When monoclinic GePtSb in P21/c is calculated with HSE, the theoretical band-gap energy (incl. SOC) is 0.00 eV.

When tetragonal CrIr9V2 in P4/mmm is calculated with r²SCAN, the theoretical band-gap energy (incl. SOC) is 0.00 eV.

When tetragonal Nb5Ta4W in P4/mmm is calculated with r²SCAN, the theoretical band-gap energy (incl. SOC) is 0.00 eV.

When tetragonal IrRuSi2Sr in I-4m2 is calculated with r²SCAN, the theoretical band-gap energy (incl. SOC) is 0.00 eV.